WC-type TaC in P-6m2, +3.38% shear strain between [11-20] and [1-100] | rSCAN | density of states within about 0.2 eV of the Fermi energy: 0.797 states/eV per atom | avg. Fermi velocity v_F: 3.765 10⁵ m/s
WPt2In in No. 123 | hybrid DFT (HSE06) | computed energy gap: 0.00 eV
Sn7Ge in No. 121 | DFT (r2SCAN) | formation energy from the elements: 0.17 eV per atom
NbPdGa in No. 194 | DFT (r2SCAN) | computed energy gap: 0.00 eV